Compound & System & Functional & Remark & Reactive adsorption energy from the gas (negative if exothermic) [eV] \\
\hline
acetic acid adsorbed on α-cristobalite SiO2(101) with 2.4 OSiMe3 and 2.4 OH per nm² & coverage 0.61 per nm², reacted: C3H7O2 (with CH3 from the surface, on Si) & rev-vdW-DF2//r²SCAN+rVV10 & not checked against measurements; one of several forms of this termination; other products may be lower & -1.04 \\
XeF2 adsorbed on Si(100)-(2×1), with one OH and one H on each dimer, and every OH on the same side of the row & coverage 0.85 per nm², reacted: split into Xe (unbound) and 2 × F (on Si), 2 Xe-F bonds opened & RPBE-D3//r²SCAN+rVV10 & not checked against measurements; other products may be lower & -6.60 \\